Computed values

## KCuAgBiCl$_6$ (#146)
PBEsol results
remark: doubtful: the cell and its end members may not have kept one structure
formation energy referenced to the R-3 phases of KCu$_2$BiCl$_6$ and KAg$_2$BiCl$_6$: 1.103 meV per atom